Compound, Space group, Functional, Result
tetragonal ScMgCo, I4mm, DFT (r2SCAN), "absorption cross section per particle volume (C_abs/V) for a small sphere immersed in water, 400 to 700 nm 17 μm²/μm³; absorption cross section per particle volume (C_abs/V) for a small sphere immersed in water, 700 to 1350 nm 6.7 μm²/μm³"
Sr2TiPt4Ga3, P-4m2, DFT (r2SCAN), ΔE_f -0.91 eV per atom